Computed values

We ran r2SCAN meta-GGA on GaAl5As3Sb3 (space group Pm) and found that its calculated widest gap near the Fermi level is 1.121 eV and its calculated gap between filled and empty levels is 1.121 eV.